Si0.5Ge0.5(100) with Si–OH and Ge–H on every dimer, alternating sides along the dimer row, surface Ge atom (bonded to H, Si and Ge, and to N of the adsorbate; 1.6 Å below the adsorbate-free surface's top heavy atom) beside reacted NF3 (split into F2N (on Ge) and F (on Si)), adsorbed at an areal density of 0.82/nm²
functional: PBEsol ΔSCF on r2SCAN+rVV10 geometries
remark: one random arrangement of the alloy; a 3p hole stands in for the 3d one; other products may be lower
EB(Ge 3d5/2) (adsorbate-free surface E_vac = 0, calibrated to one experimental line): 34.08 eV
EB(Ge 3d5/2) − EB(substrate Ge 3d5/2): 0.71 eV

(2×2) phase of fcc-site O on Ir(111) at 1/4 ML coverage, Ge atom (bonded to 4 Cl, and to O of the surface) of intact adsorbed GeCl4, adsorbed at an areal density of 0.98/nm²
functional: PBEsol ΔSCF on r2SCAN+rVV10 geometries
remark: its lab check passed, but had no case like this; a 3p hole stands in for the 3d one; at best metastable, as a reacted form is lower
Ge 3d5/2 binding energy (referenced to the Fermi level, calibrated to one measured line): 30.64 eV

clean Ge(100)-p(2×2) with buckled dimers, surface Ge atom (bonded to 3 Ge, and to C of the adsorbate; 0.4 Å below the adsorbate-free surface's top heavy atom; one of 2 alike) beside the adsorbed product of the step InMe2* → InMe* + Me* (earlier: InMe3 dissociates at its bond to Me), adsorbed at an areal density of 0.78/nm²
functional: HSE06 ΔSCF on r2SCAN+rVV10 geometries
remark: its lab check passed, but had no case like this; a 3p hole stands in for the 3d one; the product may have lower forms
EB(Ge 3d5/2) (adsorbate-free surface E_vac = 0, calibrated to one experimental line): 33.82 eV
EB(Ge 3d5/2) − EB(substrate Ge 3d5/2): 0.00 eV